Computed values

| Compound | Symmetry | System | Functional | Remark | Isotropic ¹⁷⁷Hf hyperfine coupling a [MHz] | Axial ¹⁷⁷Hf hyperfine coupling b (A∥ = a + 2b) [MHz] |
|---|---|---|---|---|---|---|
| monoclinic HfO2 | P2_1/c | complex formed by a Ba substitutional on Hf and Li in an interstitial position, charge 0, spin 1/2, about C1 symmetry, nucleus: Hf with 7 O at 2.00 to 2.35 Å, 2.13 Å from the atom with the most spin | r²SCAN on HSE06 geometries | this charge is never the stable one; the isotropic part lacks core polarization | -14.2 | 0.49 |